crystal & system & theory & remark & Zn 2p3/2 binding energy (referenced to the vacuum level of the adsorbate-free surface, calibrated to one measured line) [eV] \\
\hline
hydroxylated wurtzite ZnO(0001) (5.6 bridging OH/nm²) & surface Zn atom (bonded to 3 O, and to Cl of the adsorbate; 1.4 Å below the adsorbate-free surface's top heavy atom; one of 2 alike) beside reacted HCl (split into Cl (on Zn) and H (on O)), at a coverage of 0.92/nm² & r²SCAN ΔSCF on r²SCAN+rVV10 geometries & its lab check passed, but had no case like this; the slab has an unscreened polarization field; the slab's own field lowers the top's lines by roughly 0.2 eV against the substrate's; its calibration, in a metal, may not carry over; other products may be lower & 1024.58 \\